[DFT (PBEsol)] rhombohedral perovskite potassium niobate: calculated minimum direct band gap = 3.347 eV
[HSE06@PBE] ordered Si0.5Ge0.5 (space group Ama2), -1% uniaxial strain along [010]: calculated minimum direct band gap = 0.908 eV
[DFT (PBEsol)] AgBiCl4, two-dimensional crystal, +2% uniaxial strain along a shortest lattice vector: calculated minimum direct band gap = 1.524 eV
[HSE06@PBE] ordered ZnS0.75Se0.25 (space group Pm), +1.5% uniaxial strain along [001], other dimensions held: calculated minimum direct band gap = 2.816 eV
[HSE06@PBE] PbSe (space group Cmcm): calculated minimum direct band gap = 1.147 eV [measured: PbSe (rocksalt, Fm-3m): smallest direct gap 0.29 eV (300 K, direct)]
[DFT (PBE)] lead metasilicate (PbSiO3) (space group Pm-3m), +1.6% biaxial strain in the (111) plane, other dimensions held: calculated minimum direct band gap = 2.743 eV
[DFT (PBEsol)] SrPbTi2O6 (space group P4/mmm): calculated minimum direct band gap = 2.060 eV
[HSE03] KBiTi2O6 (space group P4/mmm): calculated minimum direct band gap = 3.430 eV [measured: K0.5Bi0.5TiO3 (alloy, P4mm): optical gap 3.01 eV (ceramic, direct, (αhν)^2 plot, UV-visible Tauc plot)]